Calculated properties

r²SCAN gives YPt9Al2 (No. 123) a reflectance dip wavelength of 740 nm and a reflectance at the dip minimum of 50 %.
r²SCAN predicts that CaZrPt2Ga2 (P-3m1) has a reflectance dip wavelength of 580 nm and a reflectance at the dip minimum of 39 %.
r²SCAN gives YbAc2Mg (No. 225) a reflectance dip wavelength of 650 nm and a reflectance at the dip minimum of 52 %.
r²SCAN gives AgZnAl (No. 156) a reflectance dip wavelength of 470 nm and a reflectance at the dip minimum of 75 %.
r²SCAN predicts that V3Mn2 (No. 123) has a reflectance dip wavelength of 470 nm and a reflectance at the dip minimum of 50 %.
r²SCAN predicts that Ta2Nb3 (No. 12) has a reflectance dip wavelength of 560 nm and a reflectance at the dip minimum of 47 %.
r²SCAN gives ScNiGa3 (No. 62) a reflectance dip wavelength of 530 nm and a reflectance at the dip minimum of 49 %.
r²SCAN gives Sc5CSe4 (No. 139) a reflectance dip wavelength of 650 nm and a reflectance at the dip minimum of 19 %.
r2SCAN+rVV10 gives Sn4BiSb (No. 47) a reflectance dip wavelength of 620 nm and a reflectance at the dip minimum of 79 %.
r²SCAN gives WAl6Ge (No. 200) a reflectance dip wavelength of 520 nm and a reflectance at the dip minimum of 54 %.
r²SCAN gives YPt5Al (P4/mmm) a reflectance dip wavelength of 600 nm and a reflectance at the dip minimum of 52 %.
r²SCAN predicts that Ba3LaAl8 (No. 160) has a reflectance dip wavelength of 570 nm and a reflectance at the dip minimum of 56 %.
r²SCAN predicts that Sc4Ru3Pt (No. 166) has a reflectance dip wavelength of 440 nm and a reflectance at the dip minimum of 36 %.
r²SCAN predicts that RhSn2 (No. 140) has a reflectance dip wavelength of 460 nm and a reflectance at the dip minimum of 46 %.
r²SCAN predicts that MgAu4Zn3 (P4/mmm) has a reflectance dip wavelength of 560 nm and a reflectance at the dip minimum of 70 %.
r²SCAN predicts that NbRuRhGe (No. 119) has a reflectance dip wavelength of 550 nm and a reflectance at the dip minimum of 54 %.
r²SCAN gives TiMnFeSn (No. 216) a reflectance dip wavelength of 390 nm and a reflectance at the dip minimum of 42 %.
r²SCAN gives Ru2Ir (C2/m) a reflectance dip wavelength of 660 nm and a reflectance at the dip minimum of 64 %.
r²SCAN gives LiMgPb2 (P4/mmm) a reflectance dip wavelength of 400 nm and a reflectance at the dip minimum of 26 %.
r²SCAN gives Zr3Ti3SiAs2 (No. 189) a reflectance dip wavelength of 440 nm and a reflectance at the dip minimum of 36 %.
r²SCAN predicts that ScAg2Zn10 (No. 69) has a reflectance dip wavelength of 580 nm and a reflectance at the dip minimum of 56 %.
r²SCAN predicts that YbCr2Al20 (No. 227) has a reflectance dip wavelength of 450 nm and a reflectance at the dip minimum of 65 %.
r²SCAN gives Cu2GeSe3 (P31m) a reflectance dip wavelength of 620 nm and a reflectance at the dip minimum of 27 %.
r²SCAN predicts that MgAg2Ga8 (No. 12) has a reflectance dip wavelength of 530 nm and a reflectance at the dip minimum of 70 %.
r²SCAN gives HfWGa (Pmmn) a reflectance dip wavelength of 580 nm and a reflectance at the dip minimum of 48 %.
r²SCAN predicts that TiNi3Al2 (No. 164) has a reflectance dip wavelength of 560 nm and a reflectance at the dip minimum of 44 %.
r²SCAN predicts that Ba3Mg2In4 (No. 12) has a reflectance dip wavelength of 500 nm and a reflectance at the dip minimum of 48 %.
r²SCAN predicts that Ho2NiSn6 (No. 65) has a reflectance dip wavelength of 470 nm and a reflectance at the dip minimum of 53 %.
r²SCAN gives SrNiAuSn2 (P4/nmm) a reflectance dip wavelength of 390 nm and a reflectance at the dip minimum of 35 %.
r²SCAN predicts that ScB2C (No. 55) has a reflectance dip wavelength of 450 nm and a reflectance at the dip minimum of 30 %.
r²SCAN gives Zr6B2CS3 (C2/m) a reflectance dip wavelength of 720 nm and a reflectance at the dip minimum of 33 %.
r2SCAN+rVV10 predicts that Ba2Cu (No. 139) has a reflectance dip wavelength of 470 nm and a reflectance at the dip minimum of 35 %.